{"formula": "Mg2NaAlSe4", "sg": "I-42m", "case": "in the unit cell of Mg2AgAlSe4", "xc": "GGA-PBEsol", "calculated smallest direct gap [eV]": 2.783}